Simulation summary

At the PET-OMat-S (machine-learned potential) level, the (010) facet of monoclinic Ti2Se3 in P21/m, No. 11 (7.0 Å thick film) shows a surface energy γ of 0.6 J m-2.